First-principles data

Compound  Theory  Remark  Result
tetragonal HfSiS (001)/cubic GeTe (110)  r²SCAN+rVV10  this method failed a lab check: work of separation  W$_{sep}$ 0.346 J m⁻²
cubic ZnS (110)/hexagonal MgTe (11$\bar{2}$0)  r²SCAN+rVV10  -  W$_{sep}$ 0.346 J m⁻²; shortest interfacial contact distance 2.49 angstrom; potential step due to the interface dipole -0.0169 eV
tetragonal NaMgAs (101)/rhombohedral CsGeI$_{3}$ (11$\bar{2}$0), lattice match 2  r²SCAN+rVV10  -  W$_{sep}$ 0.188 J m⁻²; shortest interfacial contact distance 2.90 angstrom; potential step due to the interface dipole -0.327 eV
cubic ZrN (100)/hexagonal WC (10$\bar{1}$0)  r²SCAN+rVV10  -  W$_{sep}$ 3.22 J m⁻²; shortest interfacial contact distance 2.23 angstrom; contact potential difference (CPD) -3.30 eV
tetragonal CdZnTe$_{2}$ (001) [zincblende (100)]/PbFCl-type NdOCl (001)  r²SCAN+rVV10  -  W$_{sep}$ 0.192 J m⁻²; shortest interfacial contact distance 2.81 angstrom; potential step due to the interface dipole 0.268 eV
P42/mnm ZnSb2O6(100) on P42/mnm SnO2(100)  r²SCAN+rVV10  -  W$_{sep}$ 3.22 J m⁻²; shortest interfacial contact distance 1.99 angstrom; potential step due to the interface dipole -0.139 eV
Ag(001) on TaN(10−11) (ε-TaN structure)  r²SCAN+rVV10  -  W$_{sep}$ 1.99 J m⁻²; work of adhesion (lesser of the work of separation and twice the metal surface energy) 1.99 J m⁻²; Young's contact angle 57.3 deg; interfacial separation 1.80 angstrom
fcc Al (110)/tetragonal ZnSiAs$_{2}$ (110)  r²SCAN+rVV10  this method failed a lab check: work of separation  W$_{sep}$ 1.17 J m⁻²
tetragonal KGa$_{3}$ (112)/cubic CdSe (100)  r²SCAN+rVV10  -  W$_{sep}$ 1.23 J m⁻²; shortest interfacial contact distance 2.41 angstrom; potential step due to the interface dipole -1.94 eV
hexagonal Sr (10$\bar{1}$0)/orthorhombic antiperovskite Sr$_{3}$SiO (010)  r²SCAN+rVV10  this method failed a lab check: work of separation  W$_{sep}$ 1.00 J m⁻²
I-42d AgAlSe2(101) on P-1 Nb2Se9(001)  r²SCAN+rVV10  -  W$_{sep}$ 0.193 J m⁻²; shortest interfacial contact distance 2.64 angstrom; potential step due to the interface dipole 0.0942 eV
trigonal BaMg$_{2}$As$_{2}$ (0001)/tetragonal TmOI (001)  r²SCAN+rVV10  -  W$_{sep}$ 0.279 J m⁻²; shortest interfacial contact distance 3.23 angstrom; potential step due to the interface dipole 0.572 eV
rhombohedral NaRhO$_{2}$ (10$\bar{1}$4)/orthorhombic Mg$_{2}$SiO$_{4}$ (100)  r²SCAN+rVV10  -  W$_{sep}$ 1.48 J m⁻²; shortest interfacial contact distance 1.94 angstrom; potential step due to the interface dipole 0.788 eV
cubic SrN$_{2}$O$_{6}$ (110)/tetragonal CuInS$_{2}$ (110)  r²SCAN+rVV10  -  W$_{sep}$ 0.382 J m⁻²; shortest interfacial contact distance 2.32 angstrom; potential step due to the interface dipole -0.564 eV
I-42d MgGeAs2(100) on Fm-3m Cs2PtCl6(111)  r²SCAN+rVV10  -  W$_{sep}$ 0.364 J m⁻²; shortest interfacial contact distance 2.24 angstrom; potential step due to the interface dipole -0.412 eV
Pnma TcP3(100) on P63/mmc MoTe2(0001)  r²SCAN+rVV10  -  W$_{sep}$ 0.472 J m⁻²; shortest interfacial contact distance 3.14 angstrom; potential step due to the interface dipole 0.435 eV
monoclinic As$_{2}$Te$_{3}$ (001)/rhombohedral RbDyS$_{2}$ (0001)  r²SCAN+rVV10  -  W$_{sep}$ 0.338 J m⁻²; shortest interfacial contact distance 3.54 angstrom; potential step due to the interface dipole 2.35 eV
P3121 AlPO4(0001) on Fm-3m PbPo(111)  r²SCAN+rVV10  -  W$_{sep}$ 1.00 J m⁻²; shortest interfacial contact distance 2.38 angstrom; potential step due to the interface dipole 1.94 eV
Ta$_{2}$C (0001) covered by Y (0001)  r²SCAN+rVV10  -  W$_{sep}$ 3.28 J m⁻²; work of adhesion (lesser of the work of separation and twice the metal surface energy) 2.42 J m⁻²; Young's contact angle 0 deg; interfacial separation 2.68 angstrom
hexagonal PtSn (10$\bar{1}$0)/orthorhombic LaScO$_{3}$ (100)  r²SCAN+rVV10  this method failed a lab check: work of separation  W$_{sep}$ 1.05 J m⁻²
I4/mcm Ta2Ni(110) on Fm-3m Cu(111)  r²SCAN+rVV10  -  W$_{sep}$ 4.52 J m⁻²; shortest interfacial contact distance 2.62 angstrom; contact potential difference (CPD) -0.967 eV
I-42d CdGeAs2(110) on P63/mmc InSe(0001)  r²SCAN+rVV10  -  W$_{sep}$ 0.205 J m⁻²; shortest interfacial contact distance 3.36 angstrom; potential step due to the interface dipole 0.0193 eV
cubic MgPd (110)/bcc W (110)  r²SCAN+rVV10  -  W$_{sep}$ 3.93 J m⁻²; shortest interfacial contact distance 2.74 angstrom; contact potential difference (CPD) -0.752 eV
orthorhombic AlInN$_{2}$ (010) [wurtzite (10-10)]/trigonal Se (10$\bar{1}$0)  r²SCAN+rVV10  -  W$_{sep}$ 0.987 J m⁻²; shortest interfacial contact distance 1.81 angstrom; potential step due to the interface dipole -0.336 eV